Computed values

- amorphous InGaZnO4 (cooled at 3 K/ps), Zn atom (bonded to 4 O; 3.95 Å from the defect) at an O vacancy (charge 0; the missing O was bonded to 2 Ga and 1 Zn; nearest metals Zn at 1.4 Å, Ga at 1.6 Å, Ga at 2.6 Å, Ga at 3.2 Å and Zn at 3.5 Å): HSE06 on r2SCAN geometries (remark: such values missed their lab check; a learned potential made the glass) quadrupole coupling C_Q of ⁶⁷Zn 38.0 MHz